Simulation summary

TaMo3Se7Cl (space group Cm), far pair by r²SCAN+D3(BJ) => lattice constant a 11.52 Å, lattice constant b 6.636 Å, lattice constant c 12.78 Å, shortest distance between the two Cl atoms 6.654 Å
NbTaV2O8 (space group #71) by DFT (r2SCAN) => lattice constant a 6.042 Å, lattice constant b 6.563 Å, lattice constant c 6.683 Å
Pt4La3 (space group #148), substitutional palladium impurity at the platinum site (site 2 of 3), 1 of 16 replaced by DFT (r2SCAN) => lattice constant a 13.92 Å, lattice constant c 5.839 Å, mean distance from the doped site to its 8 nearest neighbours 3.038 Å, change in volume per atom -0.006 %
AuTa4C3 (space group #194), substitutional indium impurity at the gold site, with 16.7% indium by DFT (r2SCAN) => lattice constant a 3.135 Å, lattice constant c 24.44 Å, mean distance from the doped site to its 12 nearest neighbours 3.059 Å, change in volume per atom 0.586 %